Simulation summary

Ba-doped, O-deficient tetragonal ZrO<sub>2</sub> (P42/nmc) with Ba on 3.12% of cation sites and compensating vacancies on 1.56% of O sites, clamped to the polar phase's (111) plane at +1% biaxial strain, in its own lowest orientation, one quasi-random Zr31BaO63 cell by GGA-PBEsol (remark: the same calculation in r2SCAN+rVV10 missed its lab check; the tetragonal cell is distorted, and is tetragonal only on average) -> total energy difference with respect to the Pca2_1 ferroelectric film 14.2 meV per formula unit
cerium-doped HfO<sub>2</sub>, orthorhombic, space group Pbcn (No. 60), 6.25% cation-site doping, clamped to the polar phase's (001) plane at -2% biaxial strain, in its own lowest orientation, one quasi-random Hf30Ce2O64 cell by HSE06 on r²SCAN+rVV10 geometries (remark: not checked against measurements) -> total energy difference with respect to the Pca2_1 ferroelectric film -41.5 meV per formula unit
monoclinic (P21/c) HfO2, clamped to the polar phase's (011) plane at 0% biaxial strain, in its own lowest orientation by r²SCAN+rVV10 (remark: not checked against measurements) -> total energy difference with respect to the Pca2_1 ferroelectric film 65.1 meV per formula unit
polar orthorhombic (Pca21) ZrO<sub>2</sub> with Y on 6.25% of the cation sites and compensating vacancies on 1.56% of the O sites, clamped to the polar phase's (001) plane at -3% biaxial strain, in its own lowest orientation, one quasi-random Zr30Y2O63 cell by LDA (remark: not checked against measurements) -> total energy difference with respect to the Pca2_1 ferroelectric film -61.2 meV per formula unit
antipolar orthorhombic (Pbca) Hf0.5Zr0.5O2 with Ti on 6.25% of the cation sites, clamped to the polar phase's (001) plane at -3% biaxial strain, in its own lowest orientation, one quasi-random Hf15Zr15Ti2O64 cell by GGA-PBEsol (remark: not checked against measurements) -> total energy difference with respect to the Pca2_1 ferroelectric film -81.5 meV per formula unit
Al-substituted m-phase Hf<sub>0.5</sub>Zr<sub>0.5</sub>O<sub>2</sub> (P21/c) with an Al cation fraction of 6.25% and a compensating O-vacancy fraction of 1.56%, clamped to the polar phase's (111) plane at -2% biaxial strain, in its own lowest orientation, one quasi-random Hf15Zr15Al2O63 cell by r²SCAN+rVV10 (remark: not checked against measurements; the polar phase is strongly distorted; the monoclinic phase is strongly distorted) -> total energy difference with respect to the Pca2_1 ferroelectric film 12.9 meV per formula unit
Gd-substituted m-phase Hf<sub>0.5</sub>Zr<sub>0.5</sub>O<sub>2</sub> (P21/c) with a Gd cation fraction of 6.25% and a compensating O-vacancy fraction of 1.56%, clamped to the polar phase's (001) plane at -2% biaxial strain, in its own lowest orientation, one quasi-random Hf15Zr15Gd2O63 cell by HSE06 on r²SCAN+rVV10 geometries (remark: not checked against measurements) -> total energy difference with respect to the Pca2_1 ferroelectric film -33.4 meV per formula unit
Sr-doped, O-deficient tetragonal ZrO<sub>2</sub> (P42/nmc) with Sr on 3.12% of cation sites and compensating vacancies on 1.56% of O sites, clamped to the polar phase's (111) plane at -1% biaxial strain, in its own lowest orientation, one quasi-random Zr31SrO63 cell by r²SCAN+rVV10 (remark: this method missed its lab check) -> total energy difference with respect to the Pca2_1 ferroelectric film 11.1 meV per formula unit
Al-substituted Pbca HfO<sub>2</sub> (antipolar orthorhombic), Al/(all cations) = 6.25%, compensating O vacancy site fraction = 1.56%, clamped to the polar phase's (001) plane at 0% biaxial strain, in its own lowest orientation, one quasi-random Hf30Al2O63 cell by GGA-PBEsol (remark: not checked against measurements) -> total energy difference with respect to the Pca2_1 ferroelectric film 0.6 meV per formula unit
Sr-substituted Pbca HfO<sub>2</sub> (antipolar orthorhombic), Sr/(all cations) = 3.12%, compensating O vacancy site fraction = 1.56%, clamped to the polar phase's (111) plane at 0% biaxial strain, in its own lowest orientation, one quasi-random Hf31SrO63 cell by LDA (remark: not checked against measurements) -> total energy difference with respect to the Pca2_1 ferroelectric film -16.3 meV per formula unit
Sc-substituted m-phase ZrO<sub>2</sub> (P21/c) with a Sc cation fraction of 6.25% and a compensating O-vacancy fraction of 1.56%, clamped to the polar phase's (111) plane at +3% biaxial strain, in its own lowest orientation, one quasi-random Zr30Sc2O63 cell by r²SCAN+rVV10 (remark: not checked against measurements; the polar phase is strongly distorted) -> total energy difference with respect to the Pca2_1 ferroelectric film -35.8 meV per formula unit
polar orthorhombic (Pca21) ZrO2 with Ca on 3.12% of the cation sites and compensating vacancies on 1.56% of the O sites, clamped to the polar phase's (111) plane at -3% biaxial strain, in its own lowest orientation, one quasi-random Zr31CaO63 cell by r²SCAN (remark: not checked against measurements) -> total energy difference with respect to the Pca2_1 ferroelectric film -0.5 meV per formula unit
tetragonal polymorph of HfO<sub>2</sub> (P42/nmc) with titanium replacing 6.25% of the host cations, clamped to the polar phase's (111) plane at 0% biaxial strain, in its own lowest orientation, one quasi-random Hf30Ti2O64 cell by HSE06 on r²SCAN+rVV10 geometries (remark: the same calculation in r2SCAN+rVV10 missed its lab check) -> total energy difference with respect to the Pca2_1 ferroelectric film 45.1 meV per formula unit
Sc:HfO<sub>2</sub> in the non-polar Pbcn phase, with Sc on 6.25% of cation sites and compensating V_O on 1.56% of O sites, clamped to the polar phase's (001) plane at -3% biaxial strain, in its own lowest orientation, one quasi-random Hf30Sc2O63 cell by r²SCAN (remark: not checked against measurements) -> total energy difference with respect to the Pca2_1 ferroelectric film -23.0 meV per formula unit
m-ZrO<sub>2</sub> (P21/c), clamped to the polar phase's (001) plane at +3% biaxial strain, in its own lowest orientation by LDA (remark: not checked against measurements) -> total energy difference with respect to the Pca2_1 ferroelectric film -107.1 meV per formula unit
m-Hf<sub>0.5</sub>Zr<sub>0.5</sub>O<sub>2</sub> (P21/c), clamped to the polar phase's (111) plane at +1% biaxial strain, in its own lowest orientation, one quasi-random Hf16Zr16O64 cell by LDA (remark: not checked against measurements) -> total energy difference with respect to the Pca2_1 ferroelectric film 20.7 meV per formula unit
antipolar orthorhombic (Pbca) Hf0.5Zr0.5O2 with La on 6.25% of the cation sites and compensating vacancies on 1.56% of the O sites, clamped to the polar phase's (111) plane at +1% biaxial strain, in its own lowest orientation, one quasi-random Hf15Zr15La2O63 cell by r²SCAN (remark: not checked against measurements) -> total energy difference with respect to the Pca2_1 ferroelectric film -6.5 meV per formula unit
polar orthorhombic (Pca21) HfO2 with Si on 6.25% of the cation sites, clamped to the polar phase's (111) plane at -1% biaxial strain, in its own lowest orientation, one quasi-random Hf30Si2O64 cell by r²SCAN (remark: not checked against measurements) -> total energy difference with respect to the Pca2_1 ferroelectric film 0.0 meV per formula unit
cerium-doped Hf<sub>0.5</sub>Zr<sub>0.5</sub>O<sub>2</sub>, orthorhombic, space group Pbcn (No. 60), 6.25% cation-site doping, clamped to the polar phase's (001) plane at -3% biaxial strain, in its own lowest orientation, one quasi-random Hf15Zr15Ce2O64 cell by HSE06 on r²SCAN+rVV10 geometries (remark: not checked against measurements) -> total energy difference with respect to the Pca2_1 ferroelectric film -46.1 meV per formula unit
polar orthorhombic (Pca21) HfO2 with Mg on 3.12% of the cation sites and compensating vacancies on 1.56% of the O sites, clamped to the polar phase's (001) plane at -2% biaxial strain, in its own lowest orientation, one quasi-random Hf31MgO63 cell by GGA-PBEsol (remark: not checked against measurements) -> total energy difference with respect to the Pca2_1 ferroelectric film -24.4 meV per formula unit
tetragonal P42/nmc ZrO<sub>2</sub> with Y and Ta substituting 6.25% and 6.25% of the cations, respectively, clamped to the polar phase's (001) plane at -2% biaxial strain, in its own lowest orientation, one quasi-random Zr28Y2Ta2O64 cell by LDA (remark: the same calculation in r2SCAN+rVV10 missed its lab check) -> total energy difference with respect to the Pca2_1 ferroelectric film -13.5 meV per formula unit
Ca-substituted Pbca HfO<sub>2</sub> (antipolar orthorhombic), Ca/(all cations) = 3.12%, compensating O vacancy site fraction = 1.56%, clamped to the polar phase's (111) plane at +3% biaxial strain, in its own lowest orientation, one quasi-random Hf31CaO63 cell by r²SCAN (remark: not checked against measurements) -> total energy difference with respect to the Pca2_1 ferroelectric film 3.0 meV per formula unit
O-deficient monoclinic HfO<sub>2</sub> (P21/c) with 1.56% of O sites vacant and uncompensated, clamped to the polar phase's (001) plane at +2% biaxial strain, in its own lowest orientation, Hf32O63 cell by r²SCAN (remark: not checked against measurements) -> total energy difference with respect to the Pca2_1 ferroelectric film -88.8 meV per formula unit
Ca-substituted Pbca Hf<sub>0.5</sub>Zr<sub>0.5</sub>O<sub>2</sub> (antipolar orthorhombic), Ca/(all cations) = 3.12%, compensating O vacancy site fraction = 1.56%, clamped to the polar phase's (001) plane at -2% biaxial strain, in its own lowest orientation, one quasi-random Zr16Hf15CaO63 cell by r²SCAN+rVV10 (remark: not checked against measurements) -> total energy difference with respect to the Pca2_1 ferroelectric film -46.3 meV per formula unit
Y-substituted m-phase Hf<sub>0.5</sub>Zr<sub>0.5</sub>O<sub>2</sub> (P21/c) with an Y cation fraction of 6.25% and a compensating O-vacancy fraction of 1.56%, clamped to the polar phase's (001) plane at +1% biaxial strain, in its own lowest orientation, one quasi-random Hf15Zr15Y2O63 cell by LDA (remark: not checked against measurements) -> total energy difference with respect to the Pca2_1 ferroelectric film -32.2 meV per formula unit
Hf<sub>0.5</sub>Zr<sub>0.5</sub>O<sub>2</sub>, orthorhombic Pbca, antipolar, V_O site fraction 1.56%, uncompensated, clamped to the polar phase's (001) plane at -2% biaxial strain, in its own lowest orientation, one quasi-random Hf16Zr16O63 cell by r²SCAN (remark: not checked against measurements) -> total energy difference with respect to the Pca2_1 ferroelectric film -42.0 meV per formula unit
monoclinic (P21/c) ZrO2 with Ti on 6.25% of the cation sites, clamped to the polar phase's (001) plane at +3% biaxial strain, in its own lowest orientation, one quasi-random Zr30Ti2O64 cell by LDA (remark: not checked against measurements) -> total energy difference with respect to the Pca2_1 ferroelectric film -102.4 meV per formula unit
Pca2₁ ZrO<sub>2</sub> with 6.25% Ge on the cation sites, clamped to the polar phase's (111) plane at 0% biaxial strain, in its own lowest orientation, one quasi-random Zr30Ge2O64 cell by r²SCAN (remark: not checked against measurements) -> total energy difference with respect to the Pca2_1 ferroelectric film 0.0 meV per formula unit
Ba-substituted Pbca HfO<sub>2</sub> (antipolar orthorhombic), Ba/(all cations) = 3.12%, compensating O vacancy site fraction = 1.56%, clamped to the polar phase's (001) plane at +2% biaxial strain, in its own lowest orientation, one quasi-random Hf31BaO63 cell by LDA (remark: not checked against measurements) -> total energy difference with respect to the Pca2_1 ferroelectric film -33.9 meV per formula unit
Sc-substituted Pbca Hf<sub>0.5</sub>Zr<sub>0.5</sub>O<sub>2</sub> (antipolar orthorhombic), Sc/(all cations) = 6.25%, compensating O vacancy site fraction = 1.56%, clamped to the polar phase's (111) plane at +1% biaxial strain, in its own lowest orientation, one quasi-random Hf15Zr15Sc2O63 cell by r²SCAN (remark: not checked against measurements) -> total energy difference with respect to the Pca2_1 ferroelectric film -7.2 meV per formula unit
monoclinic (P21/c) ZrO2 with Mg on 3.12% of the cation sites and compensating vacancies on 1.56% of the O sites, clamped to the polar phase's (001) plane at -2% biaxial strain, in its own lowest orientation, one quasi-random Zr31MgO63 cell by GGA-PBEsol (remark: not checked against measurements) -> total energy difference with respect to the Pca2_1 ferroelectric film -38.3 meV per formula unit
Al-substituted m-phase ZrO<sub>2</sub> (P21/c) with an Al cation fraction of 6.25% and a compensating O-vacancy fraction of 1.56%, clamped to the polar phase's (001) plane at -2% biaxial strain, in its own lowest orientation, one quasi-random Zr30Al2O63 cell by HSE06 on r²SCAN+rVV10 geometries (remark: not checked against measurements) -> total energy difference with respect to the Pca2_1 ferroelectric film -42.1 meV per formula unit